First-principles data

When Rh4Ba3Sb4 (Immm) is calculated with r2SCAN+rVV10, the magnetization M is 0.04 μB per atom. We ran r2SCAN+rVV10 on In2CoLaTe (P4/mmm) and found that its Co–In nearest-neighbor distance is 2.48 angstrom, its La–Co nearest-neighbor distance is 2.55 angstrom and its La–Te nearest-neighbor distance is 3.51 angstrom. When PtPd2Ni3 (P-1) is calculated with HSE, the calculated band-gap energy is 0.00 eV. We ran r2SCAN+U on AcInPuO6 (P-31c) and found that its 5s orbital population per In atom (occupied states) is 0.5, its occupied In 5s band center relative to the valence band maximum is -5.47 eV, its 5p orbital population per In atom (occupied states) is 0.7, its occupied In 5p band center relative to the valence band maximum is -3.48 eV, its 6d orbital population per Ac atom (occupied states) is 0.9 and its occupied Ac 6d band center relative to the valence band maximum is -2.85 eV.